Compound	Symmetry	Case	Theory	Remark	Anisotropic component (A∥ − A_iso)/2 of the ⁹¹Zr hyperfine tensor [MHz]
monoclinic ZrO2	P21/c	Si on Zr's site next to Y on Zr's site, charge 0, spin 1/2, about C1 symmetry, nucleus: Zr with 7 O at 2.05 to 2.22 Å, 2.19 Å from the atom with the most spin	DD-PBE0 on HSE06 geometries	a lower, rearranged state exists; the isotropic part lacks core polarization	-0.89
ordered Hf0.5Zr0.5O2	Pc, monoclinic	(La_{Zr} + V_{O}) complex, polar orthorhombic phase, Hf and Zr in alternate (001) planes, charge 0, spin 1/2, on the O site with 1 Hf and 2 Zr at a mean 2.11 Å, about C1 symmetry, nucleus: Zr with 6 O at 2.02 to 2.24 Å, 3.58 Å from the atom with the most spin	PBEsol on HSE06 geometries	the isotropic part lacks core polarization	-11.5